Computed values

optPBE-vdW gives a Co_Rh center in RhPd6Ni (#123) (1 out of 4) (remark: doubtful: it includes the strain energy of another functional's geometry) a substitution energy of -0.19 eV. HSE06@PBE gives a Pb_Na center in NaHF2 (#166) (1 out of 8) a calculated maximum gap around the Fermi energy of 5.457 eV, a calculated E_LUMO − E_HOMO of 1.284 eV, a net spin magnetisation per cell of 1 μB and a largest on-site spin moment of 0.202 μB.